Computed values

crystal; space group; case; functional; remark; electronic density of states near the Fermi level (within about 0.2 eV) [states/eV per atom]
NiCu8; I4/mmm; (001) surface, 5.3 Å film; GGA-PBEsol; doubtful; 0.431